Simulation summary

gaseous Ti(OiPr)4, name: tetraisopropoxotitanium (TTIP)
functional: binary-encounter-Bethe (BEB) theory on G0W0 levels//ωB97X-D3(BJ)
remark: not checked against measurements
70 eV total electron ionisation (EI) cross-section: 46.3 Å²
100 eV total electron ionisation (EI) cross-section: 45.6 Å²
200 eV total electron ionisation (EI) cross-section: 36.8 Å²
500 eV total electron ionisation (EI) cross-section: 21.8 Å²
1000 eV total electron ionisation (EI) cross-section: 13.3 Å²

gaseous AlEt3, name: triethylaluminium
functional: binary-encounter-Bethe (BEB) theory on G0W0 levels//ωB97X-D3(BJ)
remark: not checked against measurements
70 eV total electron ionisation (EI) cross-section: 22.2 Å²
100 eV total electron ionisation (EI) cross-section: 21.2 Å²
200 eV total electron ionisation (EI) cross-section: 16.3 Å²
500 eV total electron ionisation (EI) cross-section: 9.36 Å²
1000 eV total electron ionisation (EI) cross-section: 5.62 Å²

gaseous MgCp(SiMe3), name: (cyclopentadienyl)(trimethylsilyl)magnesium
functional: binary-encounter-Bethe (BEB) theory on Hartree-Fock orbitals with an ωB97M-V threshold
remark: not checked against measurements
70 eV total electron ionisation (EI) cross-section: 26.1 Å²
100 eV total electron ionisation (EI) cross-section: 24.9 Å²
200 eV total electron ionisation (EI) cross-section: 19.1 Å²
500 eV total electron ionisation (EI) cross-section: 11.0 Å²
1000 eV total electron ionisation (EI) cross-section: 6.58 Å²

gaseous Se(OH)2, name: dihydroxoselenium
functional: binary-encounter-Bethe (BEB) theory on G0W0 levels//ωB97X-D3(BJ)
remark: not checked against measurements
70 eV total electron ionisation (EI) cross-section: 8.04 Å²
100 eV total electron ionisation (EI) cross-section: 7.93 Å²
200 eV total electron ionisation (EI) cross-section: 6.45 Å²
500 eV total electron ionisation (EI) cross-section: 3.87 Å²
1000 eV total electron ionisation (EI) cross-section: 2.36 Å²

gaseous GeCl2(NH3), name: amminedichlorogermanium
functional: binary-encounter-Bethe (BEB) theory on G0W0 levels//ωB97X-D3(BJ)
remark: not checked against measurements
70 eV total electron ionisation (EI) cross-section: 14.4 Å²
100 eV total electron ionisation (EI) cross-section: 13.6 Å²
200 eV total electron ionisation (EI) cross-section: 10.3 Å²
500 eV total electron ionisation (EI) cross-section: 5.82 Å²
1000 eV total electron ionisation (EI) cross-section: 3.47 Å²

gaseous Ta(NtBu)H3, name: (tert-butylimido)trihydridotantalum
functional: binary-encounter-Bethe (BEB) theory on G0W0 levels//ωB97X-D3(BJ)
remark: not checked against measurements
70 eV total electron ionisation (EI) cross-section: 20.4 Å²
100 eV total electron ionisation (EI) cross-section: 19.7 Å²
200 eV total electron ionisation (EI) cross-section: 15.4 Å²
500 eV total electron ionisation (EI) cross-section: 8.92 Å²
1000 eV total electron ionisation (EI) cross-section: 5.39 Å²

gaseous InMe3(NMe3), name: trimethyl(trimethylamine)indium
functional: binary-encounter-Bethe (BEB) theory on G0W0 levels//ωB97X-D3(BJ)
remark: not checked against measurements
70 eV total electron ionisation (EI) cross-section: 26.5 Å²
100 eV total electron ionisation (EI) cross-section: 25.7 Å²
200 eV total electron ionisation (EI) cross-section: 20.5 Å²
500 eV total electron ionisation (EI) cross-section: 12.1 Å²
1000 eV total electron ionisation (EI) cross-section: 7.36 Å²

gaseous CHI2, name: diiodomethyl radical
functional: binary-encounter-Bethe (BEB) theory on G0W0 levels//ωB97X-D3(BJ)
remark: not checked against measurements
70 eV total electron ionisation (EI) cross-section: 13.3 Å²
100 eV total electron ionisation (EI) cross-section: 12.2 Å²
200 eV total electron ionisation (EI) cross-section: 8.90 Å²
500 eV total electron ionisation (EI) cross-section: 4.90 Å²
1000 eV total electron ionisation (EI) cross-section: 2.89 Å²

gaseous Rh(OMe)2, name: dimethoxorhodium
functional: binary-encounter-Bethe (BEB) theory on G0W0 levels//ωB97X-D3(BJ)
remark: not checked against measurements
70 eV total electron ionisation (EI) cross-section: 16.0 Å²
100 eV total electron ionisation (EI) cross-section: 15.9 Å²
200 eV total electron ionisation (EI) cross-section: 13.2 Å²
500 eV total electron ionisation (EI) cross-section: 8.03 Å²
1000 eV total electron ionisation (EI) cross-section: 4.94 Å²

gaseous SiI2, name: diiodosilylene
functional: binary-encounter-Bethe (BEB) theory on G0W0 levels//ωB97X-D3(BJ)
remark: not checked against measurements
70 eV total electron ionisation (EI) cross-section: 14.7 Å²
100 eV total electron ionisation (EI) cross-section: 13.2 Å²
200 eV total electron ionisation (EI) cross-section: 9.39 Å²
500 eV total electron ionisation (EI) cross-section: 5.06 Å²
1000 eV total electron ionisation (EI) cross-section: 2.96 Å²

gaseous Mg(OH)(OtBu), name: (tert-butoxo)(hydroxo)magnesium
functional: binary-encounter-Bethe (BEB) theory on G0W0 levels//ωB97X-D3(BJ)
remark: not checked against measurements
70 eV total electron ionisation (EI) cross-section: 18.5 Å²
100 eV total electron ionisation (EI) cross-section: 18.1 Å²
200 eV total electron ionisation (EI) cross-section: 14.4 Å²
500 eV total electron ionisation (EI) cross-section: 8.51 Å²
1000 eV total electron ionisation (EI) cross-section: 5.17 Å²

gaseous Bi(NH2)3, name: triamidobismuth
functional: binary-encounter-Bethe (BEB) theory on G0W0 levels//ωB97X-D3(BJ)
remark: not checked against measurements
70 eV total electron ionisation (EI) cross-section: 13.7 Å²
100 eV total electron ionisation (EI) cross-section: 13.2 Å²
200 eV total electron ionisation (EI) cross-section: 10.3 Å²
500 eV total electron ionisation (EI) cross-section: 5.96 Å²
1000 eV total electron ionisation (EI) cross-section: 3.59 Å²

gaseous SbCl3(py), name: trichloro(pyridine)antimony
functional: binary-encounter-Bethe (BEB) theory on G0W0 levels//ωB97X-D3(BJ)
remark: not checked against measurements
70 eV total electron ionisation (EI) cross-section: 28.4 Å²
100 eV total electron ionisation (EI) cross-section: 27.1 Å²
200 eV total electron ionisation (EI) cross-section: 20.9 Å²
500 eV total electron ionisation (EI) cross-section: 12.0 Å²
1000 eV total electron ionisation (EI) cross-section: 7.21 Å²

gaseous W(CO)5, name: pentacarbonyltungsten
functional: binary-encounter-Bethe (BEB) theory on G0W0 levels//ωB97X-D3(BJ)
remark: not checked against measurements
70 eV total electron ionisation (EI) cross-section: 21.0 Å²
100 eV total electron ionisation (EI) cross-section: 21.1 Å²
200 eV total electron ionisation (EI) cross-section: 17.6 Å²
500 eV total electron ionisation (EI) cross-section: 10.8 Å²
1000 eV total electron ionisation (EI) cross-section: 6.65 Å²

gaseous AlMe2(NMe2), name: (dimethylamido)dimethylaluminium
functional: binary-encounter-Bethe (BEB) theory on G0W0 levels//ωB97X-D3(BJ)
remark: not checked against measurements
70 eV total electron ionisation (EI) cross-section: 18.5 Å²
100 eV total electron ionisation (EI) cross-section: 17.7 Å²
200 eV total electron ionisation (EI) cross-section: 13.8 Å²
500 eV total electron ionisation (EI) cross-section: 7.92 Å²
1000 eV total electron ionisation (EI) cross-section: 4.76 Å²